With rSCAN, we obtain for a 2D sheet of CaCl$_4$Hg a valence band maximum below the vacuum level of 8.11 eV. With GGA-PBEsol, we obtain for a 2D sheet of In$_3$SSe$_2$ (under an in-plane biaxial strain of +0.5%) (remark: doubtful) a valence band maximum below the vacuum level of 6.16 eV. With HSE06@PBE, we obtain for a sheet of PbO a valence band maximum below the vacuum level of 5.39 eV. With LAK, we obtain for a sheet of Tl4O3 (+2% biaxial strain in its plane) a valence band maximum below the vacuum level of 4.82 eV. Calculations on a sheet of Al2SeS (+0.75% biaxial strain in its plane) with HSE yield a valence band maximum below the vacuum level of 6.60 eV. Calculations on a 2D sheet of FeH$_2$O$_2$ (under an in-plane biaxial strain of +1%) with r²SCAN+rVV10 yield a valence band maximum below the vacuum level of 1.36 eV. Calculations on a 2D sheet of H$_2$Mg$_2$O$_3$ with GGA-PBE yield a valence band maximum below the vacuum level of 3.84 eV. With HSE06@PBE, we obtain for a 2D sheet of S$_2$Sb$_2$SnTe$_2$ (remark: doubtful) a valence band maximum below the vacuum level of 4.68 eV. With HSE06@PBE, we obtain for a 2D sheet of Ga$_2$SSe (under an in-plane biaxial strain of +4.5%) (remark: doubtful) a valence band maximum below the vacuum level of 6.21 eV. Calculations on a 2D sheet of CdCl$_4$Mg (under an in-plane biaxial strain of +0.75%) with HSE06@PBE yield a valence band maximum below the vacuum level of 8.89 eV. Calculations on a 2D sheet of calcium iodide (CaI$_2$) with GGA-PBEsol yield a valence band maximum below the vacuum level of 6.67 eV. With GGA-PBEsol, we obtain for a 2D sheet of MgP$_2$S$_6$Sn a valence band maximum below the vacuum level of 5.66 eV. Calculations on a 2D sheet of zirconium disulfide (ZrS$_2$) (uniaxial Δa/a$_0$ = +1.5% at fixed transverse dimensions, with a the shortest lattice vector) with WC yield a valence band maximum below the vacuum level of 6.39 eV. Calculations on an ultrathin sheet of Cd2AsI (keeping the Cd2AsBr lattice) with rSCAN yield a valence band maximum below the vacuum level of 4.30 eV. Calculations on a 2D sheet of HfS$_4$Zr with HSE06@PBE yield a valence band maximum below the vacuum level of 6.88 eV. With r²SCAN, we obtain for a sheet of ZrSSe (+3% biaxial strain in its plane) (remark: doubtful) a valence band maximum below the vacuum level of 6.38 eV.